Simulation summary

With LDA, we obtain for orthorhombic ZrTaZn (Imma) (with the lattice vectors of ZrTaAl) a theoretical band gap of 0.00 eV.